First-principles data

DFT (r2SCAN) run on MgTiAu4, (010) film, about 9 Å thick ({001} on the underlying tetragonal axes), with Hg for the outermost Au finished: near-Fermi-level density of states (DOS, window half-width ≈ 0.2 eV) = 0.754 states/eV per atom
DFT (PBEsol) run on (010) Zr2NiSi2 surface [#12], 7.7 Å thick film finished: near-Fermi-level density of states (DOS, window half-width ≈ 0.2 eV) = 0.750 states/eV per atom
DFT (r2SCAN) run on Sr2Zr2Sb2OF2 [#139] finished: near-Fermi-level density of states (DOS, window half-width ≈ 0.2 eV) = 0.318 states/eV per atom
r²SCAN+D3(BJ) run on (100) Cd4HgO5 surface [#12], 9.6 Å thick film finished: near-Fermi-level density of states (DOS, window half-width ≈ 0.2 eV) = 0.223 states/eV per atom
rMS-RPBEl run on (110) YZr2Ga surface [#63], 8.3 Å thick film finished: near-Fermi-level density of states (DOS, window half-width ≈ 0.2 eV) = 1.094 states/eV per atom
DFT-LDA run on Ti6In2N, film, in (111) orientation,, roughly 10 angstroms thick, using the ordered phase's crystallographic axes finished: near-Fermi-level density of states (DOS, window half-width ≈ 0.2 eV) = 1.490 states/eV per atom
DFT (PBEsol) run on TiNi5, film, in (010) orientation,, with a thickness of about 10 Å finished: near-Fermi-level density of states (DOS, window half-width ≈ 0.2 eV) = 1.149 states/eV per atom
DFT (r2SCAN) run on (001) TaNb2 surface [#139], 4.9 Å thick film finished: near-Fermi-level density of states (DOS, window half-width ≈ 0.2 eV) = 0.889 states/eV per atom
DFT (PBEsol) run on (11-20) PtCu6 surface [#148], 10.2 Å thick film finished: near-Fermi-level density of states (DOS, window half-width ≈ 0.2 eV) = 0.376 states/eV per atom
DFT (PBEsol) run on (001) Zr2Ag4Zn3 surface [#69], 6.7 Å thick film finished: near-Fermi-level density of states (DOS, window half-width ≈ 0.2 eV) = 0.785 states/eV per atom
TM run on (100) TlSe-type InGaSe2 surface, 8.1 Å thick film finished: near-Fermi-level density of states (DOS, window half-width ≈ 0.2 eV) = 0.135 states/eV per atom
DFT (r2SCAN) run on (10-11) Co2Sb3 surface [#167], 5.2 Å thick film finished: near-Fermi-level density of states (DOS, window half-width ≈ 0.2 eV) = 1.002 states/eV per atom
DFT (PBEsol) run on CaRuCoSi2 [I-4m2], (100) surface, 10.0 Å film finished: near-Fermi-level density of states (DOS, window half-width ≈ 0.2 eV) = 0.664 states/eV per atom
DFT (r2SCAN) run on Ni3AuZn2 [P4/mmm], (110) surface, 5.9 Å film finished: near-Fermi-level density of states (DOS, window half-width ≈ 0.2 eV) = 0.588 states/eV per atom
DFT (r2SCAN) run on (10-11) MgRh2Bi4 surface [#166], 3.9 Å thick film finished: near-Fermi-level density of states (DOS, window half-width ≈ 0.2 eV) = 0.799 states/eV per atom
DFT (r2SCAN) run on (110) ZnAl3 surface [#123], 10.0 Å thick film (remark: doubtful) finished: near-Fermi-level density of states (DOS, window half-width ≈ 0.2 eV) = 0.320 states/eV per atom
r²SCAN+SOC run on WPt5Cu4 [#123] finished: near-Fermi-level density of states (DOS, window half-width ≈ 0.2 eV) = 0.689 states/eV per atom
hybrid DFT (HSE06) run on (100) Hf5RhSb2 surface [#140], 10.9 Å thick film finished: near-Fermi-level density of states (DOS, window half-width ≈ 0.2 eV) = 0.636 states/eV per atom
r²SCAN+D3(BJ) run on PdSnSe3 [#11], 2D sheet, 2 layers thick (remark: doubtful: the k-mesh, or the interpolation on it, may be too coarse) finished: near-Fermi-level density of states (DOS, window half-width ≈ 0.2 eV) = 0.379 states/eV per atom
HLE17 run on (010) Al2B3As3Sb2 surface [#44], 7.5 Å thick film (remark: doubtful: the cells may differ in a second way, such as a distortion that only some of them made, so their differences needn't come from the stated change) finished: near-Fermi-level density of states (DOS, window half-width ≈ 0.2 eV) = 0.184 states/eV per atom
DFT (r2SCAN) run on Ti2CSb [P63/mmc], (11-20) surface, 8.0 Å film (remark: doubtful) finished: near-Fermi-level density of states (DOS, window half-width ≈ 0.2 eV) = 0.576 states/eV per atom
DFT (r2SCAN) run on (100) Mg7In2Ga2 surface [#12], 6.8 Å thick film finished: near-Fermi-level density of states (DOS, window half-width ≈ 0.2 eV) = 0.403 states/eV per atom
DFT (r2SCAN) run on CrAs2 (chromium diarsenide) [#12], (110) facet, 8.8 Å thick film (remark: doubtful) finished: near-Fermi-level density of states (DOS, window half-width ≈ 0.2 eV) = 0.798 states/eV per atom
hybrid DFT (HSE06) run on VSiSb [P4/nmm], (100) surface, 5.3 Å film (remark: doubtful) finished: near-Fermi-level density of states (DOS, window half-width ≈ 0.2 eV) = 0.259 states/eV per atom
DFT-LDA run on (110) In8Sn surface [#139], 20.4 Å thick film (remark: doubtful) finished: near-Fermi-level density of states (DOS, window half-width ≈ 0.2 eV) = 0.469 states/eV per atom
hybrid DFT (HSE06) run on (101) MgV2Ir3 surface [#123], 8.2 Å thick film finished: near-Fermi-level density of states (DOS, window half-width ≈ 0.2 eV) = 0.445 states/eV per atom
OFR2 run on (11-20) Ni2SnSb surface [#187], 5.9 Å thick film finished: near-Fermi-level density of states (DOS, window half-width ≈ 0.2 eV) = 0.531 states/eV per atom
DFT (r2SCAN) run on (110) MgNiN surface [#123], 6.6 Å thick film finished: near-Fermi-level density of states (DOS, window half-width ≈ 0.2 eV) = 0.389 states/eV per atom, spin polarisation of the electronic states near the Fermi level = -8.40 %, maximum spin magnetic moment on a single atom = 0.701 μB
TM run on full-Heusler TiMn2Al (remark: doubtful) finished: near-Fermi-level density of states (DOS, window half-width ≈ 0.2 eV) = 0.473 states/eV per atom, average Fermi velocity = 1.770 10⁵ m/s, spin polarisation of the electronic states near the Fermi level = -87.45 %, maximum spin magnetic moment on a single atom = 1.896 μB
DFT (PBEsol) run on NbCoSi [P4/nmm], (001) surface, 6.2 Å film finished: near-Fermi-level density of states (DOS, window half-width ≈ 0.2 eV) = 0.734 states/eV per atom
hybrid DFT (HSE06) run on Cr3Si4 [#139] finished: near-Fermi-level density of states (DOS, window half-width ≈ 0.2 eV) = 0.229 states/eV per atom
r²SCAN+SOC run on Pt4Cu5 [I4/mmm], (001) surface, 7.6 Å film finished: near-Fermi-level density of states (DOS, window half-width ≈ 0.2 eV) = 0.852 states/eV per atom